When a neutral Al vacancy in In2GaAlSb4 (P1) (32-atom cell) is calculated with HSEsol (remark: doubtful), the total magnetic moment per cell is 0.000 μB and the largest single-site spin moment (m_max) is 0.000 μB.